First-principles data

We ran r2SCAN+rVV10 on F-exchanged Si(110):H (one H per top Si atom) with 0.8 H per nm² converted to F (simulation cell with a 1.25 nm² cross-section parallel to the surface) (remark: this method missed its lab check on level shifts) and found that its Ev of the slab's upper half relative to E_vac is -4.96 eV and its LUMO level of the upper half of the slab relative to vacuum is -3.73 eV.
We ran r2SCAN+rVV10 on HF/TiO₂(110) (rutile, 0.9 molecules nm⁻² adsorbed on the clean surface) (simulation cell with a 1.15 nm² cross-section parallel to the surface) (remark: sensitive to the slab's thickness) and found that its Ev of the slab's upper half relative to E_vac is -7.92 eV and its LUMO level of the upper half of the slab relative to vacuum is -5.24 eV.
When the (0001) surface of GaN, three quarters of its topmost gallium atoms capped by NH₂ and the remainder by NH₃, after exchanging 1.0 NH₂ per square nanometer for fluorine (simulation cell with a 1.05 nm² cross-section parallel to the surface) is calculated with HSE06//r2SCAN+rVV10 (remark: the polar slab has an unscreened field), the Ev of the slab's upper half relative to E_vac is -6.04 eV and the LUMO level of the upper half of the slab relative to vacuum is -1.80 eV.
We ran r2SCAN+rVV10 on a rearranged form of bare monoclinic HfO2(001), after replacing 2.8 O per nm² by 2 F each (1.05 nm² cell) and found that its Ev of the slab's upper half relative to E_vac is -7.95 eV and its LUMO level of the upper half of the slab relative to vacuum is -3.10 eV.